DFT results

[r2SCAN meta-GGA] hexagonal ScCuIn (P-62m): net magnetization = 0.0 μB per atom
[r2SCAN meta-GGA] monoclinic Ca(OH)Cl·5H2O (C2): calculated band gap = 4.7 eV